crystal	space group	system	method	remark	result
magnesium- and tin-codoped wurtzite AlN, with 8.33% and 8.33% of cation sites occupied, respectively	-	zero stress, one Al₄₀Mg₄Sn₄N₄₈ special quasirandom structure (SQS)	r2SCAN+rVV10	-	effective CN of Al 4.0; mean Al bond length 1.895 Å; effective CN of Mg 4.0; mean Mg bond length 2.046 Å; effective CN of Sn 4.0; mean Sn bond length 2.043 Å
amorphous Al2O3 with 7.2 F per nm²	-	surface Al atom (bonded to F and 3 O; 1.6 Å below the adsorbate-free surface's top heavy atom) beside intact adsorbed NH3, coverage 0.90 per nm²	PBEsol ΔSCF on r2SCAN+rVV10 geometries	its lab check passed, but had no case like this; one small patch, and a learned potential made the glass; the surface is metastable, as it has a lower form; a bond of the surface opens	Al 2p3/2 binding energy shift relative to the substrate peak -0.09 eV
reaction Rh(hfac)(CO)2* + O* → Rh(hfac)(CO)* + CO2* on Rh(111)	-	hfac: hexafluoroacetylacetonate	rev-vdW-DF2	this method missed its lab check; the saddle is only one stage's, and another may be higher; DFT didn't follow the whole path	reaction barrier referenced to the separately adsorbed reactants 1.37 eV
Al	Fm-3m	vanadium (V, which isn't a vacancy) on Al's site	RPBE	the same calculation in PBEsol missed its lab check	elastic dipole P, with P_ij = P δ_ij (positive for expansion of the host) -2.7 eV